crystal	functional	remark	result
loss of one H atom from adsorbed H$_2$O to the Rh(100) surface, leaving OH* and H*	harmonic transition-state theory on rev-vdW-DF2	this method missed its lab check on barriers	log10 of the forward rate constant in s⁻¹ at 200 °C 7.2; log10 of the forward rate constant in s⁻¹ at 300 °C 8.0; log10 of the forward rate constant in s⁻¹ at 400 °C 8.5; log₁₀(k_−1/s⁻¹), reverse step, per site with θ = 1 for each reacting adsorbate, T = 300 °C 5.6; log10 of the reactive sticking probability at 300 °C -2.5
reaction Ir(EtCp)(CO)2* → Ir(EtCp)(CO)* + CO* on Ir(111)	harmonic transition-state theory on optB88-vdW//rev-vdW-DF2	the same calculation in rev-vdW-DF2 missed its lab check on barriers; an adsorbate's ring lies on the surface, and has nearly left its metal	log10 of the forward rate constant in s⁻¹ at 200 °C 11.0; log10 of the forward rate constant in s⁻¹ at 300 °C 11.3; log10 of the forward rate constant in s⁻¹ at 400 °C 11.6